Calculated properties

We ran revTPSS on the diamond cubic elemental silicon (110) surface (No. 227) (slab thickness 7.7 Å, H-passivated) and found that its IP is 4.84 eV.
We ran r2SCAN meta-GGA on ordered Sn$_{0.25}$Si$_{0.75}$C (No. 156) (biaxially strained by -1.5% in the ordered crystal's own (0001) plane) and found that its calculated maximum bandgap in the neighbourhood of the Fermi energy is 1.168 eV and its calculated E$_{LUMO}$ − E$_{HOMO}$ is 1.168 eV.
We ran r2SCAN meta-GGA on the (11-20) surface of Na2PtC2 (P-3m1) (9.1 Å film) and found that its EA is 3.12 eV.
When zirconium monophosphide (ZrP) (No. 225) is calculated with r2SCAN meta-GGA (remark: doubtful: the k-mesh, or the interpolation on it, may be too coarse), the electronic density of states near the Fermi level (within about 0.4 eV) is 0.453 states/eV per atom.